Computed values

r2SCAN meta-GGA run on Cu2Te3 (Pmma), (010) surface finished: surface energy = 0.2 J/m2
r²SCAN+rVV10 run on rubidium tetrafluoroaluminate (RbAlF4) (P4/mbm, No. 127), (001) facet finished: surface energy = 0.5 J/m2